MgRu4Sn3 in I4/mmm was studied in r²SCAN, where its colour CIELAB (L*) equals 75, its colour CIELAB (a*) equals -6, its colour CIELAB (b*) equals 6 and its colour CIELAB (C*) equals 8.
Within r²SCAN, RbNaHg4 in P6/mmm is found to have a colour CIELAB (L*) of 71, a colour CIELAB (a*) of 12, a colour CIELAB (b*) of 4 and a colour CIELAB (C*) of 12.
cubic intermetallic BaSrCa<sub>4</sub> in F-43m was studied in r²SCAN, where its colour CIELAB (L*) equals 88, its colour CIELAB (a*) equals -3, its colour CIELAB (b*) equals 4 and its colour CIELAB (C*) equals 4.
Sr3Ag4Sn4 in Immm was studied in r²SCAN, where its colour CIELAB (L*) equals 70, its colour CIELAB (a*) equals -2, its colour CIELAB (b*) equals -5 and its colour CIELAB (C*) equals 5.